First-principles data

When wurtzite GaAs (+2.25% shear strain between [0001] and [11-20]) is calculated with DFT (r2SCAN), the theoretical E_gap is 0.94 eV. As measured, unstrained GaAs (F-43m) has a band gap of 1.42 eV (300 K, bulk).
We ran DFT (PBEsol) on monoclinic AlScN2 (aluminum scandium nitride) in #12 (-1.5% biaxial strain in the (100) plane) and found that its frequency of the lowest Γ-point optical mode (negative values denote imaginary frequencies) is 199.2 cm⁻¹.